Simulation summary

Crystal & System & Theory & Remark & Result \\
\hline
SiO2/Si(111) stack (structure 2) & Si dangling bond (backed by three Si, a centre of the Pb family) (charge -1; 0.6 Å into the Si from the interface; nearest its centre are Si at 0.0 Å, Si at 2.4 Å and Si at 2.4 Å) in a stack & PBEsol on HSE06 geometries & atoms' shifts narrowly missed their lab check; one small model of the interface & defect-induced Si 2p BE shift in the initial-state approximation (one atom, 0.0 Å from the defect center) -1.02 eV; defect-induced initial-state Si 2p binding-energy shift averaged over 2 atoms 2.4 Å from the defect center (lower-valued of 2 site types at that distance) -0.51 eV; defect-induced chemical shift of the silicon 2p binding energy (initial state, one atom, higher-valued of 2 environments at 2.4 Å from the defect centre) -0.47 eV; defect-induced O 1s BE shift in the initial-state approximation (one atom, 3.4 Å from the defect center) -0.39 eV; defect-induced O 1s BE shift in the initial-state approximation (one atom, 3.7 Å from the defect center) -0.34 eV; initial-state ΔBE(Si 2p) due to the defect (avg. of 5 atoms, 3.8 Å from defect center) -0.37 eV \\
amorphous SiO2/amorphous InGaZnO4 heterostructure & O vacancy with added N (charge -1; at the interface; nearest its centre are N at 0.0 Å, Si at 1.7 Å and Ga at 1.9 Å) in a stack & PBEsol on HSE06 geometries & atoms' shifts narrowly missed their lab check; one small model of the interface; includes a wider rearrangement of the stack & defect-induced Si 2p BE shift in the initial-state approximation (one atom, 1.7 Å from the defect center) -0.04 eV; defect-induced Ga 2p BE shift in the initial-state approximation (one atom, 1.9 Å from the defect center) -0.35 eV; defect-induced Zn 2p BE shift in the initial-state approximation (one atom, 2.0 Å from the defect center) -0.04 eV; defect-induced In 3d BE shift in the initial-state approximation (one atom, 2.2 Å from the defect center) 0.06 eV; initial-state ΔBE(O 1s) due to the defect (single atom, 3rd highest ΔBE of 3 site types 2.8 Å from defect center) -0.27 eV; initial-state O 1s chemical shift caused by the defect, mean over 2 atoms at d = 2.8 Å from the defect's centre, the 2nd highest of 3 groups there -0.19 eV \\
HfO2/SiO2 bilayer on (001)-oriented Si0.75Ge0.25 epitaxially strained to the Si lattice & Si dangling bond (backed by one Ge, one O and one Si) with added OH (charge 0; 0.2 Å into the amorphous SiO2 from the Si0.75Ge0.25/SiO2 interface at the channel's upper face; nearest its centre are O at 0.5 Å, H at 1.0 Å and Si at 1.3 Å) in a stack & PBEsol on HSE06 geometries & atoms' shifts narrowly missed their lab check; one small model of the interface; the alloy is an ordered stand-in & defect-induced Si 2p BE shift in the initial-state approximation (one atom, 1.3 Å from the defect center) 0.34 eV; defect-induced O 1s BE shift in the initial-state approximation (one atom, 2.4 Å from the defect center) 0.05 eV; initial-state O 1s core-electron binding energy shift (ΔCEBE) induced by the defect on one atom lying 2.7 Å from its centre, the lower in value of 2 classes at that radius -0.06 eV; defect-induced chemical shift of the oxygen 1s binding energy (initial state, one atom, higher-valued of 2 environments at 2.7 Å from the defect centre) 0.26 eV; defect-induced Ge 2p BE shift in the initial-state approximation (one atom, 2.9 Å from the defect center) -0.05 eV; defect-induced Si 2p BE shift in the initial-state approximation (one atom, 3.1 Å from the defect center) -0.10 eV \\